Zn3BeS4 (space group P-43m), -0.8% [001] uniaxial strain / DFT (r2SCAN) / calculated minimum direct band gap: 3.380 eV
GeSi2 (space group I-4m2), +2.4% [001] uniaxial strain / PBEsol on HSE06 bands with spin–orbit coupling (remark: doubtful) / direction-averaged μe at 300 K: 1430 cm²/Vs / electron mobility along the stress direction at 300 K: 1930 cm²/Vs / mean electron mobility transverse to the applied stress at 300 K: 1180 cm²/Vs
GaAgC4N4 (space group P-43m) / HSE06+BSE / Eb (lowest direct exciton): 1.983 eV / energy of the first bright exciton: 3.989 eV / refractive index at 589 nm including excitonic effects: 1.664
Tl4SbPBi2 (space group I-4), lattice parameters set to In4SbPBi2 values / hybrid DFT (HSE06) / mean density of states in a window of roughly ±0.2 eV centred on EF: 0.057 states/eV per atom